Computed values

C₁₈H₁₀F₃NO₆S₄ [No. 2], at 1 GPa
functional: HSE06+D3(BJ)
remark: doubtful: the cell isn't fully relaxed
me*: 6.94 m₀

C₁₂H₁₂N₂Te₂ [No. 2], at 8 GPa
functional: DFT (LDA)
me*: 0.59 m₀

SnGeSe₂ [No. 31], +1% uniaxial strain along [100], other dimensions held
functional: r2SCAN+rVV10
me*: 0.32 m₀

InSe [C2/m], -1.5% biaxial strain in the (100) plane, other dimensions held
functional: optPBE-vdW
me*: 0.22 m₀
experiment: unstrained InSe (phase not stated): electron mass 0.143 m_e

Zr₂Hf₂S₅Se₃ [No. 6], +4.5% shear strain between [100] and [010]
functional: GLLB-SC
me*: 0.49 m₀

Sr₃Sb₂O₈ [No. 166]
functional: DFT-r2SCAN
me*: 0.40 m₀

Ga₂BaP₂O₇ [No. 155], on the lattice of BaGa2B2O7
functional: DFT-r2SCAN
remark: doubtful: a control may not isolate what it is meant to, or may not be quite as described
me*: 2.30 m₀

Mo₂WSe₆ [No. 187], -1.5% biaxial strain in the (0001) plane
functional: r2SCAN+D3(BJ)
me*: 0.54 m₀

Ga2AlAs3 [C222]
functional: GAM
me*: 0.04 m₀

C6H7N3O3 [P21/c], +0.8% biaxial strain in the (001) plane
functional: HSE06+D3(BJ)
me*: 4.44 m₀

Zn₂RbI₅ [No. 5]
functional: DFT-r2SCAN
me*: 0.38 m₀

SrBaCl₄ [No. 123], +0.8% biaxial strain in the (110) plane
functional: DFT-PBEsol
remark: doubtful
me*: 0.51 m₀

ScLuCs₂S₄ [No. 166]
functional: DFT-r2SCAN
me*: 0.59 m₀

C₁₆H₁₀CdN₄O₂ [No. 2]
functional: r2SCAN+D3(BJ)
remark: doubtful
me*: 5.57 m₀

SrBi2O6 [P-31m], at 7.5 GPa
functional: DFT-r2SCAN
me*: 0.39 m₀

GaBN₂ [No. 156]
functional: DFT-HSE06
me*: 0.39 m₀

Na3NbSe2Te2 [Fmm2]
functional: PBEsol+D3(BJ)
me*: 0.74 m₀

TaSrNO₂ [No. 99]
functional: SCAN
me*: 0.52 m₀

Y₄S₃O₄ [No. 38], at 4.5 GPa
functional: SCAN
me*: 0.38 m₀

ilmenite-type calcium tin oxide, -4.5% biaxial strain in the (0001) plane
functional: DFT-r2SCAN
me*: 0.41 m₀

AlCl3 [P21/c], at 8 GPa
functional: rev-vdW-DF2
me*: 0.73 m₀

wolframite-type gallium tantalate [No. 13], -2% biaxial strain in the (010) plane
functional: DFT-PBEsol
me*: 0.91 m₀

Mn₂PbF₆ [No. 162]
functional: DFT-PBEsol
me*: 0.63 m₀

In₃YC₃ [No. 194]
functional: DFT-HSE06
me*: 0.12 m₀